Zr3Ag4Zn2 (space group Cccm), (100) surface by r²SCAN+rVV10 → vacuum work function 4.8 eV